Calculated properties

Q: What does r²SCAN+rVV10 give for the reaction C6H11O* + H2O → C6H12O + OH* at a full inhibitor layer of 3-hexyne (bound by hexyne + H* → C6H11*; 2.8 per nm²) on Cu2O(100) with 5.6 bridging OH per nm² (a model of copper's native oxide) (1.43 nm² cell) (remark: the reference surface relaxed to a lower form)?
A: The partial charge of the reacting H atom at the transition state from Bader analysis is 0.65 e.

Task: estimate the r²SCAN+rVV10 result for monoclinic (P21/c) Hf0.5Zr0.5O2 with Ta on 6.25% of the cation sites and N on 3.12% of the anion sites (stress-free, one quasi-random Hf15Zr15Ta2O62N2 cell).
Answer: unit-cell angle β 99.3 ° and cell volume per cation 34.55 Å3

Task: estimate the DFT (PBEsol) result for (La + Ta)-doped rutile TiO2 (8-f.u. cell, Ti sites substituted with 1 La and 1 Ta) (most stable configuration found, cell and ions fully relaxed, P1 symmetry, ideal rutile axes (a ≤ b)) (remark: not checked against measurements; the rutile cell is partly reconstructed).
Answer: unit-cell edge length a 4.967 Å, b 4.983 Å, lattice parameter c 3.045 Å, V_cell/Z 37.17 Å3 and max(abs(α − 90°), abs(β − 90°), abs(γ − 90°)) 9.3 °

Q: What does r2SCAN meta-GGA give for wurtzite Zn0.67Mg0.33O doped with In (8.33% of cation sites), charge-compensated by cation vacancies (4.17% of cation sites) (stress-free, Zn26Mg16In4O48 SQS supercell, one configuration, monodomain) (remark: not checked against measurements)?
A: The elastic stiffness C11 is 190 GPa, the elastic stiffness C12 is 118 GPa, the elastic stiffness C13 is 95 GPa, the elastic stiffness C33 is 104 GPa and the elastic stiffness C44 is 46 GPa.

Task: estimate the rev-vdW-DF2 result for SiClI3/NiSi2(111) (Si-terminated).
Answer: r(Cl–Si) within the adsorbate 2.06 Å and r(Si–I) within the adsorbate 2.46 Å

Q: What does PBE0-D3(BJ)//ωB97X-D3(BJ) give for the gas-phase dissociative electron attachment e⁻ + SiMeCl3 → SiMeCl2⁻ + Cl (remark: not checked against measurements)?
A: The reaction threshold energy from thermochemistry at 0 K is 2.64 eV.

Task: estimate the HSE06 on r²SCAN geometries result for an In atom (bonded to 5 O; 2.71 Å from the defect) at interstitial H (charge +1; as a hydroxyl; nearest metals Zn at 2.5 Å, In at 2.5 Å, In at 2.7 Å, In at 2.7 Å and In at 2.8 Å) in amorphous In-Zn oxide (In:Zn = 1:2) (remark: such values missed their lab check, which had only other elements; a learned potential made the glass).
Answer: C_Q(¹¹⁵In) 224 MHz

Task: estimate the ωB97X-D3(BJ) result for gaseous Fe(O2CH)2⁺ (sextet, cation of: bis(formato)iron).
Answer: charge on the Fe atom from Hirshfeld population analysis (HPA) 0.91 e, Hirshfeld charge on each formato ligand 0.05 e, Hirshfeld atomic spin population of iron 4.19 and Hirshfeld spin population on each formato ligand 0.41

Q: What does rev-vdW-DF2//r²SCAN+rVV10 give for the reaction O-H* + HfCl4 → O-HfCl3* + HCl at a full inhibitor layer of acetic acid (bound by AcOH + OH* → C2H3O2* + H2O; 6.7 per nm²), less one molecule per cell, on OH-terminated amorphous HfO2 (6.7 OH nm⁻²) (lateral cell area: 1.19 nm²) (remark: not checked against measurements; from a constrained structure, not a true saddle; one patch of a glass that a learned potential made)?
A: The transition-state energy relative to the separated reactants is 0.33 eV, the E_TS − E_IS, with the adsorbed state as initial state (IS) is 1.72 eV and the change in transition-state energy on inhibition, inhibited minus uninhibited, most favourable site on each surface is 1.65 eV.

Task: estimate the transition-state theory with Eckart tunneling on ωB97M-V//ωB97X-D3(BJ) result for the gas-phase oxidative addition Rh(hfac)(CO)2 + H2 → RhH2(hfac)(CO)2 (hfac: hexafluoroacetylacetonate) (remark: this method missed its lab check on rates; may be far slower at low pressure).
Answer: log10 of the high-pressure-limit rate constant (cm³ molecule⁻¹ s⁻¹) at 100 °C -23.4, log10 of the high-pressure-limit rate constant (cm³ molecule⁻¹ s⁻¹) at 200 °C -20.8, log10 of the high-pressure-limit rate constant (cm³ molecule⁻¹ s⁻¹) at 300 °C -19.2 and log10 of the high-pressure-limit rate constant (cm³ molecule⁻¹ s⁻¹) at 400 °C -18.0

Q: What does r²SCAN + Boltzmann transport with a constant mean free path give for 4H-metallic silver (r²SCAN geometry) (remark: this method missed its lab check)?
A: The Hall carrier density at 295 K from the absolute value of the average Hall coefficient is 8.64 ×10²² cm⁻³ and the μ_H(295 K) per nm of mean free path is 0.841 cm2/V·s.

Task: estimate the RPBE//r²SCAN+rVV10 result for the etch step (*O)2Si(OH)2 + HCOOH(g) → (*O)Si(OCHO)(OH)2 + *OH (HCOOH breaking the Si-O back bond; once the site has reacted with 1 H2O) on OH-terminated SiO2(101) (α-cristobalite, single silanols, 4.9 OH nm⁻²) (periodic slab with a lateral area of 1.63 nm²) (remark: r2SCAN+rVV10 missed its lab check on barriers).
Answer: E(TS) − E(adsorbed reactants) 1.53 eV, transition-state energy relative to the separated reactants 1.19 eV and energy barrier for the reverse reaction 0.51 eV

Q: What does ωB97M-V without VV10//ωB97X-D3(BJ) give for gaseous Cu(allyl)2 (name: bis(allyl)copper) (remark: not checked against measurements)?
A: The orientationally averaged static electronic polarizability is 18.3 Å3.

Q: What does r2SCAN meta-GGA give for SiGe:Ga (F-43m, [Ga] = 1.5×10²¹ cm⁻³, 6.25% of the Si sublattice) (ordered alloy, neutral dopants in a periodic supercell, undoped r2SCAN lattice parameters, without SOC) (remark: not checked against measurements)?
A: The hole–dopant coupling strength (RMS matrix element × cell volume, Δk = 0.80 Å⁻¹, 0.36 eV from the VBM) is 92 eV Å³.

Q: What does CCSD(T)//ωB97X-D3(BJ) give for the gas-phase dissociation CH2FI → CHFI + H (remark: not checked against measurements)?
A: The bond cleavage energy at 0 K is 4.20 eV.

Task: estimate the harmonic transition-state theory on RPBE//rev-vdW-DF2 result for CH3CH2CHC* dissociation to CH3CHCHC* + H* at the (10-15) surface of ruthenium.
Answer: log10(k_f/s⁻¹) at 200 °C 10.5, log10(k_f/s⁻¹) at 300 °C 10.9, log10(k_f/s⁻¹) at 400 °C 11.1 and log10 of the reverse rate constant in s⁻¹ at 300 °C, per site at unit coverages 5.7

Q: What does transition-state theory on HSE06-D3(BJ)//r²SCAN+rVV10 give for methylsilane adsorbed on unpassivated, adsorbate-free p(2x2) Ge(100) with asymmetric surface dimers (1.28 nm² supercell, gas pressure 10 Pa) (remark: not checked against measurements)?
A: The log10 of the equilibrium fractional coverage by the intact molecule at 250 °C, ignoring reactions is -5.6.

Task: estimate the rev-vdW-DF2 on r²SCAN+rVV10 geometries result for the reaction Ta-N + H2O → Ta-OH + H-N of one molecule with one Ta-N bond in a-Ta3N5 (for one representative 2.17 Å Ta–N bond, attacked Ta coordinated by 7 N, leaving N by 3 Ta, at 98° and 100° to the breaking bond) (remark: the same calculation in r2SCAN+rVV10 missed its lab check on reaction energies; a learned potential made the glass; other bonds change too; the search is unsure in glasses with a metal; the molecule falls apart with no barrier; the attacked bond doesn't fully break).
Answer: product-state energy with the free molecule plus empty glass as the zero of energy (negative = more stable) -1.02 eV

Q: What does harmonic transition-state theory on RPBE//rev-vdW-DF2 give for the dissociation of SiH3Cl* into SiH2Cl* and H* on the Si-terminated (112) surface of tetragonal MoSi2 precovered with 16.9 Si/nm² (simulation cell of 1.24 nm² in the surface plane) (remark: the surface itself rearranges; the layer rearranges into a lower form than its reference; the layer has a lower arrangement that the search missed; counts from the reactant's rearranged layer; the reactant is unbound in this method, so this means little)?
A: The log10(k_f/s⁻¹) at 200 °C is 7.5, the log10(k_f/s⁻¹) at 300 °C is 8.2 and the log10(k_f/s⁻¹) at 400 °C is 8.8.

Task: estimate the harmonic transition-state theory on RPBE//rev-vdW-DF2 result for the reaction Al(Me-amd)(C2H5)2* → Al(C2H5)2* + Me-amd* on Al/Rh-terminated RhAl(110) (Me-amd: N,N'-dimethylacetamidinate) (remark: only an estimate, as no saddle converged).
Answer: log10 of the reverse rate constant in s⁻¹ at 300 °C, per site at unit coverages 8.9 and base-10 logarithm of the reactive sticking coefficient at 300 °C -13.3

Q: What does r²SCAN+rVV10 give for W5/Rh(111) (unreacted adsorbed state) (remark: this method missed its lab check; rests on an intact structure that is metastable against reacting with the surface; the slab's magnetism may be an artefact)?
A: The energy of the heaped or upright form less the flat-lying form is 0.88 eV.

Q: What does HSE06 hybrid DFT give for phosphorus incorporated on the magnesium sublattice in magnesium monoxide (net charge +3 e)?
A: The interatomic separation r(P-O) for the 6 O atoms closest to P is 1.75 Å and the harmonic phosphorus–oxygen stretch constant for the 6 closest oxygen atoms is 3.1 eV/Å².

Q: What does ωB97X-D3(BJ) give for the exchange reaction TaCl5(g) + Si2H6(g) → TaHCl4(g) + SiH3SiH2Cl(g)?
A: The r(Ta–H) for the bond formed in the first product is 1.73 Å, the Mayer bond order of the first product's new tantalum–hydrogen bond is 0.96, the Hirshfeld charge of Ta in the first product is 0.58 e, the length of the newly formed Si–Cl bond in the second product is 2.06 Å, the Si-Cl Mayer BO (bond formed, product 2) is 1.11 and the q(Si) (Hirshfeld, reaction site, second product) is 0.25 e.

Task: estimate the r²SCAN+rVV10 result for the reaction Al(acac)2* + F* + Hacac(g) → Al(acac)3* + HF(g) at a top Al atom (originally bonded to 5 F) on α-AlF3(11-20) surface (lateral cell area of 1.39 nm²) (remark: not checked against measurements; a state may be metastable).
Answer: energy change on ligand uptake 0.33 eV

Q: What does ωB97M-V//ωB97X-D3(BJ) give for the gas-phase dissociative ionization e⁻ + GaMe3(OH2) → GaMe3 + H2O⁺ + 2 e⁻ (remark: not checked against measurements)?
A: The reaction threshold energy from thermochemistry at 0 K is 12.86 eV.

Q: What does r2SCAN meta-GGA give for Cd on C's site in 3C-SiC (space group F-43m) (charge +1, 3 unpaired electrons)?
A: The interatomic separation r(Cd-Si) for the 4 Si atoms closest to Cd is 2.31 Å and the harmonic cadmium–silicon stretch constant for the 4 closest silicon atoms is 11.9 eV/Å².

Q: What does detailed balance with unit sticking on r²SCAN+rVV10//rev-vdW-DF2 give for Ti(CH3)Cl3 adsorbed on C49 TiSi2(021) with Si termination (a < c < b setting) (remark: the same calculation in rev-vdW-DF2 missed its lab check on binding energies)?
A: The log10 of the desorption rate constant in s⁻¹ at 200 °C is 11.8, the log10 of the desorption rate constant in s⁻¹ at 300 °C is 12.4 and the log10 of the desorption rate constant in s⁻¹ at 400 °C is 12.9.

Q: What does RPBE give for a Si3≡C• dangling bond near the Al2O3/4H-SiC(0001) interface (0.9 Å into the 4H-SiC from interface 2, the C face, (000-1), of 4H-SiC against Al2O3, total charge 0, reaction: C• + H2 → C-H + H) (remark: one path at one site in one model; the released atom ends up bonded, not free; the start is hardly a minimum; no saddle lies above both ends; the same calculation in HSE06 missed its lab check)?
A: The forward activation energy is 0.00 eV.

Q: What does ωB97M-V//ωB97X-D3(BJ) give for gaseous RuF2(CO)2 (name: dicarbonyldifluororuthenium) (remark: not checked against measurements; a ground state's spin is unsure)?
A: The VIE is 10.08 eV, the adiabatic IP is 8.90 eV, the VEA is 1.75 eV and the EA_ad is 3.24 eV.

Task: estimate the optB88-vdW//rev-vdW-DF2 result for dissociation of adsorbed SiH2F into SiH2* and F* on Si-terminated CoSi2(111) (remark: the same calculation in rev-vdW-DF2 missed its lab check).
Answer: activation energy (E_a) relative to the adsorbed reactant state 0.43 eV

Task: estimate the ωB97X-D3(BJ) result for the gas-phase ligand exchange ZrCl4 + AlI3 → ZrCl3I + AlClI2.
Answer: r(Zr–I) for the bond formed in the first product 2.65 Å, Mayer bond order of the first product's new zirconium–iodine bond 1.19 and Hirshfeld charge of Zr in the first product 0.56 e

Q: What does r²SCAN+rVV10//rev-vdW-DF2 give for dissociation of adsorbed OSiO into adsorbed SiO and an adsorbed O atom on Si-terminated PtSi(011) (axes b < a < c) (remark: not checked against measurements; the surface itself rearranges)?
A: The surface reaction energy ΔE, each adsorbate in its own cell is 1.44 eV.